| Compound | System | Functional | Remark | Result |
|---|---|---|---|---|
| (111) surface of germanium with every outermost atom terminated by a single hydrogen atom | etch step (*Ge)SiI3 + HCl(g) → *GeH + SiI3Cl(g) (HCl breaking the last Si-Ge back bond), 1.25 nm² supercell | transition-state theory on HSE06-D3(BJ)//r2SCAN+rVV10 with a ωB97M-V cluster correction | r2SCAN+rVV10 missed its lab check on barriers | log10 of the rate of crossing the barrier in s⁻¹ (from the gas at 1 Torr, per free site, 25 °C) -32.7; log10 of the rate of crossing the barrier in s⁻¹ (from the gas at 1 Torr, per free site, 250 °C) -17.3; log10 of the rate of crossing the barrier in s⁻¹ (from the gas at 1 Torr, per free site, 600 °C) -9.0; log10 of the rate constant of crossing the barrier in s⁻¹ (from the adsorbed state, 25 °C) -27.1; log10 of the rate constant of crossing the barrier in s⁻¹ (from the adsorbed state, 250 °C) -10.4 |
| Si–Si bond oxidation in SiF3-SiH3 (Si cluster model) by aqueous HO2⁻ | multistep oxidation in 1 M etchant with 3 extra explicit solvent waters | r2SCAN-D4/SMD//B3LYP-D4 | this method missed its lab check | Gibbs energy of the first transition state relative to the separated reactants (Si-O forms and 2 H transfers, 25 °C) 28.8 kJ/mol; Gibbs energy of the first intermediate relative to the separated reactants (adduct, 25 °C) -62.4 kJ/mol; Gibbs energy of the second transition state relative to the separated reactants (Si-O forms and 3 H transfers, 25 °C) -14.3 kJ/mol; Gibbs energy of the second intermediate relative to the separated reactants (adduct, 25 °C) -39.1 kJ/mol; Gibbs energy of the third intermediate relative to the separated reactants (adduct, 25 °C) -59.6 kJ/mol |